First-principles data

ligand-exchange intermediate for InH(CH₃)₂(g) + BH₃(g) → InH₂(CH₃)(g) + BH₂CH₃(g), spin multiplicity 1, containing both the breaking and the forming bonds by PW6B95-D3(BJ)//ωB97X-D3(BJ) (remark: not checked against measurements) => enthalpy at 298 K relative to the separated reactants -119.8 kJ/mol
the product complex of the gas-phase ligand exchange Ir(hfac)(CO)2 + SiH3N(CH3)2 → Ir(N(CH3)2)(CO)2 + SiH3OC(CF3)(CHC(CF3)(O)), singlet; hfac: hexafluoroacetylacetonate by r2SCAN-D4//ωB97X-D3(BJ) (remark: not checked against measurements) => enthalpy at 298 K relative to the separated reactants -24.2 kJ/mol
reactant complex of the gas-phase abstraction Ir(Me-amd)(CO)2 + OH → Ir(CH3NC(CH3)NCH2)(CO)2 + H2O, doublet; Me-amd: N,N'-dimethylacetamidinate by PBE0-D3(BJ)//ωB97X-D3(BJ) (remark: not checked against measurements) => enthalpy at 298 K relative to the separated reactants -116.2 kJ/mol
reactant complex of the gas-phase addition Mo((CH3)3CN)2Cl2 + N2H4 → Mo((CH3)3CNH)((CH3)3CN)(NH2NH)Cl2, singlet spin state by ωB97M-V//ωB97X-D3(BJ) (remark: not checked against measurements) => enthalpy at 298 K relative to the separated reactants -78.9 kJ/mol
the reactant complex of the gas-phase ligand exchange SiH2F2 + BH3 → SiH3F + BH2F, singlet by PW6B95-D3(BJ)//ωB97X-D3(BJ) (remark: not checked against measurements) => enthalpy at 298 K relative to the separated reactants -74.3 kJ/mol
reactant complex of the gas-phase abstraction Pt(MeCp)(CH3)3 + F → Pt(cyclo[C(CH2)CHCHCHCH])(CH3)3 + HF, multiplicity: doublet by PW6B95-D3(BJ)//ωB97X-D3(BJ) (remark: not checked against measurements) => enthalpy at 298 K relative to the separated reactants -184.3 kJ/mol
reactant complex of the gas-phase abstraction Pt(CH3)3Cp + Cl → Pt(CH2)(CH3)2Cp + HCl, multiplicity: doublet by r2SCAN-D4//ωB97X-D3(BJ) (remark: not checked against measurements) => enthalpy at 298 K relative to the separated reactants -141.0 kJ/mol
entrance-channel complex of the gas-phase Pt(CH₃)F(CO)₂ + HF → PtF₂(CO)₂ + CH₄ protolysis, singlet spin state by PBE0-D3(BJ)//ωB97X-D3(BJ) (remark: not checked against measurements) => enthalpy at 298 K relative to the separated reactants -47.9 kJ/mol
an intermediate of the gas-phase oxidative addition Ru(acac)2(CO) + N2H4 → Ru(acac)2(NH2)2(CO), singlet, with both the old and the new bonds; acac: acetylacetonate by PW6B95-D3(BJ)//ωB97X-D3(BJ) (remark: not checked against measurements) => enthalpy at 298 K relative to the separated reactants -29.5 kJ/mol
intermediate of the gas-phase protolysis Rh(hfac)(CO)2 + (CH3)2NNH2 → Rh(CH3N(CH3)NH)(CO)2 + Hhfac, singlet, whose only reacting bonds are the old H-N and the new Rh-N; Hhfac: hexafluoroacetylacetone (enol), hfac: hexafluoroacetylacetonate by PW6B95-D3(BJ)//ωB97X-D3(BJ) (remark: not checked against measurements) => enthalpy at 298 K relative to the separated reactants 6.7 kJ/mol
the reactant complex of the gas-phase abstraction Mo((CH3)3CN)2Cl2 + CH3 → Mo(CH3C(CH2)(CH3)N)((CH3)3CN)Cl2 + CH4, doublet by ωB97M-V//ωB97X-D3(BJ) (remark: not checked against measurements) => enthalpy at 298 K relative to the separated reactants -5.5 kJ/mol
prereaction complex for the ligand exchange SnCl₂(g) + Al(C₂H₅)₃(g) → Sn(C₂H₅)Cl(g) + Al(C₂H₅)₂Cl(g), singlet spin state by r2SCAN-D4//ωB97X-D3(BJ) (remark: not checked against measurements) => enthalpy at 298 K relative to the separated reactants -57.5 kJ/mol
entrance-channel complex of the gas-phase Ta(OH)₂Cl₃ + H₂O → Ta(OH)₃Cl₂ + HCl protolysis, singlet spin state by PW6B95-D3(BJ)//ωB97X-D3(BJ) (remark: not checked against measurements) => enthalpy at 298 K relative to the separated reactants -70.1 kJ/mol
product adduct in the gas-phase ligand-exchange reaction of SnCl₂ with In(CH₃)₃ to give Sn(CH₃)Cl and In(CH₃)₂Cl, singlet spin state by PBE0-D3(BJ)//ωB97X-D3(BJ) (remark: not checked against measurements) => enthalpy at 298 K relative to the separated reactants -130.1 kJ/mol
entrance-channel complex of the gas-phase Ti(NH₂)₂F₂ + NH₃ → Ti(NH₂)₃F + HF protolysis, singlet spin state by r2SCAN-D4//ωB97X-D3(BJ) (remark: not checked against measurements) => enthalpy at 298 K relative to the separated reactants -51.8 kJ/mol
ligand-exchange intermediate for W(CH₃)₃F₃(g) + Al(CH₃)₃(g) → W(CH₃)₄F₂(g) + Al(CH₃)₂F(g), spin multiplicity 1, containing both the breaking and the forming bonds by r2SCAN-D4//ωB97X-D3(BJ) (remark: not checked against measurements) => enthalpy at 298 K relative to the separated reactants -80.5 kJ/mol